With DFT-LDA, we obtain for HfVNbS6 [P3m1] a total magnetic moment per atom of 0.10 μ_B/atom.
Calculations on CdSc6B2Sb [No. 123] with PET-OMAD-S (machine-learned potential) yield an atomic volume of 19.6 Å^3/atom.